Simulation summary

When ordered SnS$_{1.75}$Se$_{0.25}$ (#8) is calculated with PBE+D3 (remark: doubtful), the mean electron mass is 0.37 m_e.
We ran vdW-DF on a 2D sheet of 3R-tungsten disulfide (#160) (4 layers) and found that its mean electron mass is 0.34 m_e.
We ran LDA on monoclinic Al₂GaInO₆ (Cm) and found that its mean electron mass is 0.30 m_e.
We ran PBE+D3(BJ) on Sn2ZnO3 (P21/m) and found that its mean electron mass is 0.34 m_e.
We ran r²SCAN on Pb$_{2}$HfZrO$_{6}$ (#44) and found that its mean electron mass is 0.35 m_e.
We ran revPBE on La$_{4}$HfZr$_{3}$O$_{14}$ (#166) and found that its mean electron mass is 1.09 m_e.
We ran PBE on Na$_{2}$O$_{6}$IBr (#4) (remark: doubtful) and found that its mean electron mass is 2.40 m_e.
When Hf$_{6}$ZrSnO$_{16}$ (#38) is calculated with PBEsol, the mean electron mass is 1.03 m_e.
When zirconium nitride iodide (#166) is calculated with optB88-vdW, the mean electron mass is 0.89 m_e.
We ran PBEsol on a 2D sheet of Hf$_{3}$S$_{5}$Se (#146) (2 layers) and found that its mean electron mass is 0.42 m_e.
When W$_{2}$MoS$_{3}$Se$_{3}$ (#8) is calculated with GLLB-SC (remark: doubtful), the mean electron mass is 0.57 m_e.
We ran LDA on a 2D sheet of SnSSe (#8) (1 layer) (remark: doubtful) and found that its mean electron mass is 0.33 m_e.
We ran PBE on Ga$_{2}$BAl$_{3}$N$_{6}$ (#157) and found that its mean electron mass is 0.29 m_e.
When BiScSTe2 (R3m) is calculated with revPBE, the mean electron mass is 0.66 m_e.
When Cd$_{3}$HgZnTe$_{5}$ (#8) is calculated with r²SCAN, the mean electron mass is 0.08 m_e.
We ran rev-vdW-DF2 on a 2D sheet of molybdenum trioxide-II (#11) (1 layer) and found that its mean electron mass is 0.60 m_e.